Calculated properties

1. Ge3Y (Cmcm): MACE-MPA-0 (machine-learned potential) formation energy from the elements -0.47 eV atom⁻¹
2. S3TaTeW (P1), neutral Te on the Ta site (6-fold site), 24-atom supercell: rVV10 density of states within about 0.4 eV of the Fermi energy 0.410 states/eV per atom
3. As2LuNa3 (C2/m): OFR2 calculated Eg 0.97 eV
4. Cu2GaNi3 (Cmmm), (010) surface, 10.9 Å thick layer: r²SCAN+rVV10 density of states within about 0.2 eV of the Fermi energy 0.584 states/eV per atom
5. MgTe3Zn2 (Cc), (010) surface, 19.8 Å thick layer: HSE06 surface energy σ 0.31 J m⁻²
6. CdInSi2Sr4 (Pmm2): MS-B86bl density of states within about 0.4 eV of the Fermi energy 0.559 states/eV per atom
7. PdScSi (Pnma), Ge incorporated on the Si sublattice, substituted fraction x = 1/8: MACE-MPA-0 (machine-learned potential) substitution energy E_sub 0.16 eV
8. cubic O7V2Zr (Pa-3), Fe incorporated on the Zr sublattice, substituted fraction x = 1/4: SCAN+rVV10 (remark: doubtful: it includes the strain energy of another functional's geometry) substitution energy E_sub 8.52 eV